{"compound": "RbIn2MoF8", "space_group": "C2/m", "method": "r²SCAN+U", "magnetic moment per atom [μ_B/atom]": 0.25}
{"compound": "La2TlGe2", "space_group": "P4/mbm", "method": "r2SCAN", "La 5d partial density of states at the Fermi level per eV per La atom": 0.57, "La 4f partial density of states at the Fermi level per eV per La atom": 0.058, "Tl 6s partial density of states at the Fermi level per eV per Tl atom": 0.11, "Tl 6p partial density of states at the Fermi level per eV per Tl atom": 0.25, "Ge 4s partial density of states at the Fermi level per eV per Ge atom": 0.025, "Ge 4p partial density of states at the Fermi level per eV per Ge atom": 0.17}
{"compound": "K3Tl3MnO8", "space_group": "R-3m", "method": "r2SCAN", "⟨μ_spin(Mn)⟩ including induced moments [μB]": 3}
{"compound": "Ti7GaN2", "space_group": "Fm-3m", "method": "r2SCAN", "Re(ε) at 633 nm": 4.2, "imaginary part of the dielectric function at 633 nm": 20}
{"compound": "Ag2ICl6", "space_group": "C2/c", "method": "r²SCAN+rVV10", "Fermi-level density of states g(E_F) in the presence of SOC [per eV per atom]": 0.36}
{"compound": "BaAl2As2", "space_group": "P21/c", "method": "r²SCAN+rVV10", "energy above the hull (EAH) [meV/atom]": 13, "cohesive energy [eV atom⁻¹]": 4.03, "crystallographic density D_x [g/cc]": 4.39}
{"compound": "CrP4", "space_group": "Cc", "method": "r2SCAN", "g(E_F) [per eV per atom]": 0.24}
{"compound": "Ba2Cu3VS6", "space_group": "C2/c", "method": "r²SCAN with spin–orbit coupling", "r²SCAN bandgap including SOC [eV]": 0.80}
{"compound": "C14H16O2", "space_group": "P-1", "method": "r²SCAN+rVV10 shifted to the HSE06 gap", "refractive index at 589 nm for light polarized at 38° to a": 1.65, "index of refraction at 589 nm for light polarized 36° from the c-axis": 1.69, "refractive index at 589 nm in a direction 25° from the b axis": 1.78}
{"compound": "BaRh12Si6", "space_group": "R-3m", "method": "r2SCAN", "remark": "metallic, and in good metals electrons carry most of the heat", "ratio of bulk modulus to shear modulus": 2.50, "longitudinal sound velocity [km s⁻¹]": 5.36, "S-wave velocity V_S [km s⁻¹]": 2.74, "mean sound velocity v_m [km s⁻¹]": 3.07, "Debye temperature [K]": 367, "κ_min [W/m·K]": 0.97}
{"compound": "Sc7Ni2Te2", "space_group": "Imm2", "method": "r2SCAN", "magnetic moment per atom [μ_B/atom]": 0.06}
{"compound": "NiFe2Se4", "space_group": "C2/m", "method": "r2SCAN", "G-modulus [GPa]": 29.2, "Young's modulus E [GPa]": 73.8, "negative ratio of transverse to axial strain": 0.26, "crystallographic density D_x [g/cc]": 6.32, "B [GPa]": 49.2, "universal elastic anisotropy index": 0.50}
{"compound": "C9H10N4O4", "space_group": "P-1", "method": "r²SCAN+rVV10", "second-order elastic constant C44 [GPa]": 6.6, "second-order elastic constant C55 [GPa]": 14.4, "second-order elastic constant C66 [GPa]": 7.4, "second-order elastic constant C14 [GPa]": 1.3, "second-order elastic constant C15 [GPa]": 2.6, "second-order elastic constant C16 [GPa]": 5.3}
{"compound": "EuLuCuS3", "space_group": "Cmcm", "method": "r2SCAN", "⟨q_Bader⟩(Eu) [e]": 1.51, "⟨q_Bader⟩(Lu) [e]": 1.95, "⟨q_Bader⟩(Cu) [e]": 0.39, "⟨q_Bader⟩(S) [e]": -1.28}
{"compound": "CaAuAl", "space_group": "P-62m", "method": "r2SCAN", "ρλ along the worst axis [×10⁻¹⁶ Ω m²]": 15.6}
{"compound": "Nb4AlB", "space_group": "P4/mcc", "method": "r2SCAN", "remark": "metallic, and in good metals electrons carry most of the heat", "ratio of bulk modulus to shear modulus": 1.74, "longitudinal sound velocity [km s⁻¹]": 6.76, "S-wave velocity V_S [km s⁻¹]": 3.86, "mean sound velocity v_m [km s⁻¹]": 4.29, "Debye temperature [K]": 511, "κ_min [W/m·K]": 1.3}